formula	system	functional	remark	result
single W adatom on the Ru_0.75Zr_0.25 top layer of Ru(0001)	-	transition-state theory on RPBE with r²SCAN+rVV10's prefactor	not checked against measurements; the added element's arrangement is assumed	site-to-site jump frequency per path along the easiest direction at 25 °C 6.6e-27 s⁻¹; site-to-site jump frequency per path along the easiest direction at 100 °C 4.1e-19 s⁻¹; site-to-site jump frequency per path along the easiest direction at 250 °C 3.1e-10 s⁻¹; site-to-site jump frequency per path along the easiest direction at 400 °C 2.6e-05 s⁻¹
a-InGaZnO (In:Ga:Zn = 3:2:1)	In atom (neighbours O at 2.02, 2.03, 2.06 and 2.14 Å; nearest metal In at 3.22 Å; 2.37 Å from the defect) at an O vacancy (charge +2; the missing O was bonded to 4 In; nearest metals In at 2.2 Å, In at 2.4 Å, In at 2.5 Å, In at 2.5 Å and In at 3.0 Å)	r²SCAN ΔSCF	not checked against measurements; a learned potential made the glass; without the cell's charged background, about 0.2 eV higher per unit of positive charge	In 3d XPS binding energy shift vs. the mean over In atoms in the defect-free film 0.48 eV